| Formula | Space group | Functional | AFQMC cohesive energy [eV per atom] | Correlation fraction of the cohesive energy (E_coh^corr/E_coh) [%] | experiment |
|---|---|---|---|---|---|
| SrAlGeH | P3m1 | AFQMC on cohesion (with the RPA's size correction) | 3.48 | 37 | - |
| ordered SrSe0.25S0.75 | C2/m | AFQMC on cohesion (with the RPA's size correction) | 4.74 | 27 | - |
| Ba2BeP2 | Ibam | AFQMC on cohesion (with the RPA's size correction) | 3.90 | 40 | - |
| ZnBeS2 | I-42d | AFQMC on cohesion (with the RPA's size correction) | 3.88 | 32 | - |
| β-gallium(III) nitride | - | AFQMC on cohesion (with the RPA's size correction) | 4.57 | 46 | GaN (wurtzite, P63mc): cohesive energy 203 kcal/mol |
| rock-salt potassium hydride | - | AFQMC on cohesion (with the RPA's size correction) | 1.89 | 31 | cohesive energy 88 kcal/mol |
| CsAgH2 | Fd-3m | AFQMC on cohesion (with the RPA's size correction) | 2.17 | 46 | - |
| α-aluminum oxide | R-3c | AFQMC on cohesion (with the RPA's size correction) | 6.46 | 30 | cohesive energy 731 kcal/mol, or 6.34 eV per atom (corundum) |
| Be11SiB2C4 | P-4m2 | AFQMC on cohesion (with the RPA's size correction) | 4.86 | 27 | - |
| monoclinic GaAlO3 | C2/m | AFQMC on cohesion (with the RPA's size correction) | 5.70 | 33 | - |
| BaTeO3 | P21/m | AFQMC on cohesion (with the RPA's size correction) | 4.61 | 48 | - |
| rutile germania | P42/mnm | AFQMC on cohesion (with the RPA's size correction) | 5.07 | 44 | cohesive energy 4.9919 eV per atom (tetragonal, 0 K) |